| formula | space group | case | theory | remark | result |
|---|---|---|---|---|---|
| CsGaBiH(11-20) | P3m1 | 9.1 Å film | HSE06 | - | calculated lowest direct bandgap 1.710 eV |
| Ge2Si5(100) | C2/m | 15.7 Å film, hydrogen-capped | HSE06 | - | calculated lowest direct bandgap 1.453 eV; surface formation energy with respect to the bulk and H2 molecules 0.356 J m⁻² |
| PbBrI(001) | Pnma | 10.6 Å film | HSE06 | - | calculated lowest direct bandgap 3.220 eV |
| MgSnGe2O6 | R3 | - | rVV10 | doubtful: this method may have relaxed the cell to another structure than the given one | calculated lowest direct bandgap 1.960 eV |
| GaAlCl4 | P21/c | (001) surface, 14.1 Å film | HSE12 | - | calculated lowest direct bandgap 5.660 eV |
| KLi2LuSb2 | P-3m1 | (11-20) surface, 11.5 Å film | HSE06 | - | calculated lowest direct bandgap 1.623 eV |
| SrBeSbH | P3m1 | (11-20) surface, 16.8 Å film | HSE06 | - | calculated lowest direct bandgap 2.158 eV |
| TaGaOCl4 | C2 | - | r²SCAN | - | calculated lowest direct bandgap 2.516 eV |
| FrNaH2(100) | P4/nmm | 4.5 Å film | HISS | - | calculated lowest direct bandgap 3.977 eV |
| Ba3Lu2O6(101) | I4/mmm | 4.2 Å film | r²SCAN | - | calculated lowest direct bandgap 3.101 eV |
| CdBiS2Cl | C2/m | (110) surface, 11.3 Å film | MS-PBEl | - | calculated lowest direct bandgap 2.359 eV |
| Sr2Sn(001) | Pnma | 15.0 Å film | HSE06 | - | calculated lowest direct bandgap 0.419 eV |
| CsKCd2P2 | P-3m1 | (11-20) surface, 8.8 Å film | HSE06 | - | calculated lowest direct bandgap 1.649 eV |
| Ba2MgS2I2(100) | I4/mmm | 12.4 Å film | HSE06 | - | calculated lowest direct bandgap 3.358 eV |
| CsYSnCl6 | P312 | - | HSE12s | - | calculated lowest direct bandgap 4.853 eV |
| tetragonal H4NI | - | freestanding sheet, 1 layer | HISS | - | calculated lowest direct bandgap 5.925 eV; harmonic average of the effective mass of holes over crystal directions 5.698 m_e |
| YAgSSe(0001) | R-3m | 10.9 Å film | HSE06 | - | calculated lowest direct bandgap 2.522 eV |
| RbLiBr2 | Immm | - | HSE06 | - | calculated lowest direct bandgap 5.396 eV |
| NaO2Cl(110) | C2/c | 12.9 Å film | HISS | - | calculated lowest direct bandgap 5.322 eV |
| CdZn4Te5(100) | I-4 | 19.4 Å film | WC | - | calculated lowest direct bandgap 0.953 eV |
| HfPt3S8 | C2/m | - | HISS | - | calculated lowest direct bandgap 2.286 eV |
| BeHgS2 | Pna21 | (100) surface, 12.8 Å film | HSE12s | - | calculated lowest direct bandgap 2.785 eV |
| Ba2AgAuAs2(11-20) | P-6m2 | 9.1 Å film | r²SCAN | - | calculated lowest direct bandgap 0.622 eV |
| Sn2Se3(001) | Pnma | 7.1 Å film | r2SCAN+rVV10 | - | calculated lowest direct bandgap 1.030 eV |